AuBe5 (F-43m), r2SCAN structure by LAK + Boltzmann transport with a constant mean free path (remark: not checked against measurements) -> transverse ordinary magnetoresistance Δρ/ρ0 (three-axis mean, B × mean free path = 100 T·nm) 0.30 %, transverse ordinary magnetoresistance Δρ/ρ0 (three-axis mean, B × mean free path = 1000 T·nm) 17 %, orbital magnetoresistance with field parallel to current (average of three axes, B times mean free path = 100 T nm) 0.27 %, orbital magnetoresistance with field parallel to current (average of three axes, B times mean free path = 1000 T nm) 8.6 %